Crystal  Space group  System  Theory  net magnetic moment μ [μB per atom]
Ag8V  #139  ferromagnetic (110) sheets with alternating magnetization  DFT-PBEsol  0.0